Computed values

Task: estimate the binary-encounter-Bethe (BEB) theory on Hartree-Fock orbitals with an ωB97M-V threshold result for gaseous SiH2(C2H4) (name: (ethylene)dihydridosilicon) (remark: not checked against measurements).
Answer: total electron-impact ionization cross section at 70 eV 9.36 Å², total electron-impact ionization cross section at 100 eV 8.89 Å², total electron-impact ionization cross section at 200 eV 6.79 Å², total electron-impact ionization cross section at 500 eV 3.86 Å² and total electron-impact ionization cross section at 1000 eV 2.31 Å²

Q: What does r²SCAN+rVV10//rev-vdW-DF2 give for the reaction AlI* + H* → Al* + HI* on Al/Ni-terminated NiAl(110) (remark: this method puts whole depositions too far uphill)?
A: The reaction energy relative to isolated adsorbed species, without coadsorbate interactions is 2.45 eV.

Q: What does r²SCAN with half a core hole give for an O atom (neighbours Ga at 1.84 Å (which has 4 O), Ga at 1.85 Å (4 O), In at 2.16 Å (5 O); 2.94 Å from the defect) at an O vacancy (charge 0; the missing O was bonded to 2 Ga and 1 Zn; nearest metals Zn at 1.4 Å, Ga at 1.7 Å, Ga at 2.8 Å, Ga at 3.6 Å and In at 3.7 Å) in reduced-density amorphous InGaZnO4 (ρ = 5.24 g cm⁻³) (remark: such values missed their lab check; a learned potential made the glass)?
A: The O K-edge XAS onset shift vs. the same atom in the defect-free structure is -0.36 eV and the shift of the intensity-weighted mean energy of the O K-edge absorption vs. the same atom with the defect absent is -0.02 eV.

Task: estimate the HSE06-D3//r²SCAN+rVV10 result for SiF3 on α-cristobalite SiO2(101) with 4.9 single silanols per nm² (coverage 0.61 per nm², reacted: its Si on 1 O, H came loose from the slab, and in the surface 2 O-H bonds opened and 1 O-H bond formed) (remark: the same calculation in r2SCAN+rVV10 missed its lab check; other products may be lower).
Answer: reaction energy for chemisorption from the gas, with reaction at the surface (negative = exothermic) -1.07 eV